Simulation summary

r2SCAN+rVV10 predicts that one adsorbed Pt atom on a (110)-oriented Cu substrate compressed by 3% along both in-plane directions (remark: the adatom is metastable, as it's lower once it enters or rearranges the surface) has an energy change on exchange with a surface atom of -0.251 eV.